monoclinic HfO2 (space group P21/c), Mg on Hf's site next to interstitial Li, charge 0, spin 1/2, about C1 symmetry, nucleus: O with 1 Li at 2.18 Å, 2 Hf at 2.18 to 2.25 Å and 1 Mg at 2.26 Å, with the most spin
functional: hybrid DFT (HSE06)
remark: this charge is never the stable one
Np↑ − Np↓ in the atom's PAW sphere: 0.660 electrons

vacancy on the Si site near the SiO2-on-4H-SiC(11-20) interface, distance to interface 1: 3.8 Å, within 4H-SiC, site coordination: 4 C
functional: hybrid DFT (HSE06)
remark: one site in one model
total spin moment in charge state -2: 2 Bohr magnetons
shortest distance between C atoms on opposite sides of the vacancy, charge state -2: 3.31 Å
Hirshfeld spin population of the most spin-polarized atom, C, charge state -2: 0.54 Bohr magnetons

bare C54-phase TiSi2(001), N atom (bonded to C and W) of intact adsorbed W(NtBu)2(NMe2)2, at a coverage of 0.64/nm²
functional: RPBE ΔSCF on r2SCAN+rVV10 geometries
remark: its lab check passed, but had no case like this; the thin slab distorts; the surface is metastable, as it has a lower form; partly dissociated, with a bond stretched by over 18%; a bond of the surface opens
N 1s binding energy (referenced to the Fermi level, calibrated to one measured line): 396.61 eV

CH3CH(ads) → CH3(ads) + CH(ads) on NiAl(100) with Al termination
functional: optB88-vdW//rev-vdW-DF2
remark: the same calculation in rev-vdW-DF2 missed its lab check
forward activation barrier from the adsorbed reactant: 1.97 eV